compound  symmetry  method  N_3d(E$_{F}$) of Cr in states/(eV·Cr atom)  N_3d(E$_{F}$) of Mn in states/(eV·Mn atom)  N_5d(E$_{F}$) of Ir in states/(eV·Ir atom)  N_3p(E$_{F}$) of Al in states/(eV·Al atom)
CrMnIrAl  F-43m  r2SCAN  0.76  0.24  0.29  0.20